Calculated properties

Q: What does HSE06-D3(BJ) on r2SCAN+rVV10 geometries give for one H2O molecule on free-standing monolayer h-BN with a divacancy (dissociated and chemisorbed) (remark: bonds of the sheet break open; one such state, which may not be the lowest)?
A: The calculated gap between the filled and empty levels at Γ (in a periodic sheet of 70 atoms) is 5.65 eV.